Computed values

When a neutral Si vacancy (next to 1 Si and 3 Sn) in Si4Ge3Sn (P3m1) (32-atom cell, from the pure elements) is calculated with PBEsol, the formation enthalpy is 1.09 eV.
When a neutral Li vacancy (4-fold site) in Li2AuAlAs2 (R3m) (24-atom cell, from the pure elements) is calculated with PBEsol, the formation enthalpy is 0.87 eV.
When the neutral point defect V<sub>Hg</sub> in PtHg<sub>4</sub> (Im-3m) (25-atom cell, Hg-rich) is calculated with PBE, the formation enthalpy is 0.95 eV.
When a neutral Zn vacancy in zinc-blende ZnSe (F-43m) (32-atom cell, Se-rich) is calculated with PET-OMat-S (machine-learned potential), the formation enthalpy is 1.79 eV.
When the neutral point defect In<sub>P</sub> (next to 1 Ga and 3 In) in CuPt-ordered In<sub>0.5</sub>Ga<sub>0.5</sub>P (28-atom cell, from the pure elements) is calculated with PBEsol, the formation enthalpy is 3.04 eV.
We ran PBE on the neutral point defect Li<sub>Sn</sub> in lithium tin trichloride (R3c) (30-atom cell, from the pure elements) (remark: doubtful) and found that its formation enthalpy is -0.48 eV.
We ran PBE on the neutral point defect Ga<sub>Sb</sub> in zincblende gallium antimonide (32-atom cell, Ga-rich) and found that its formation enthalpy is 0.80 eV.
We ran PBEsol on the neutral point defect V<sub>S</sub> (next to 5 Pb and 1 Sn) in Pb<sub>3</sub>SnS<sub>4</sub> (P4/mmm) (32-atom cell, from the pure elements) and found that its formation enthalpy is 2.14 eV.